Simulation summary

Task: estimate the r²SCAN+rVV10 result for Au2 Pd7 Y3 (space group P2/m).
Answer: elastic shear modulus 68 GPa and Young's modulus 177 GPa

Q: What does r²SCAN+rVV10 give for Cu5 Rb3 Se5 (100) (space group Imm2)?
A: The work function φ is 4.07 eV.

Task: estimate the r²SCAN result for the (10-1) surface of Rb6MnInO6 (space group P21) (remark: perhaps lowered by a distortion).
Answer: surface formation energy 0.34 J/m2

Task: estimate the r²SCAN result for F3 O9 Ta3 Te1 Tl2 (space group P2$_{1}$3).
Answer: net magnetization 0.00 Bohr magnetons per atom